{"formula": "α-cristobalite SiO2(101) with a single-silanol surface concentration of 4.9 × 10¹⁴ cm⁻²", "case": "reaction O-H* + AlMe2(OiPr) → O-AlMe2* + iPrOH (first ligand exchange), cell area 1.63 nm²", "xc": "r²SCAN+rVV10", "remark": "charges from the smooth valence density", "effective Bader charge at the TS geometry of the Al atom taking part in the reaction [e]": 2.35}
{"formula": "reaction AlH(acac)* → Al(acac)* + H* on Al-terminated RuAl(100)", "case": "acac: acetylacetonate", "xc": "harmonic transition-state theory on rev-vdW-DF2", "remark": "this method missed its lab check on barriers", "log10 of the forward rate constant in s⁻¹ at 200 °C": 1.7, "log10 of the forward rate constant in s⁻¹ at 300 °C": 3.8, "log10 of the forward rate constant in s⁻¹ at 400 °C": 5.3, "lg(k_rev/s⁻¹) at 300 °C, site-normalised, unit coverages": 8.5}